Computed values

According to LAK on r2SCAN geometries, an O atom (bonded to 2 Ga; to 1 In and 2 Ga without the defect; 3.57 Å from the defect) at an O vacancy holding one H (charge -1; as H on metal; the missing O was bonded to 2 In and 1 Ga; nearest metals Ga at 1.9 Å, In at 2.0 Å, In at 2.2 Å, Zn at 3.3 Å and Zn at 3.4 Å) in amorphous InGaZnO4 of low density (4.75 g/cm³) (remark: such values missed their lab check; a learned potential made the glass; the structure isn't a minimum in HSE06; metals trap two of the electrons, and in HSE06 such forms are almost never as stable as charge +1) has a ¹⁷O NMR quadrupolar coupling parameter C_Q of -4.26 MHz.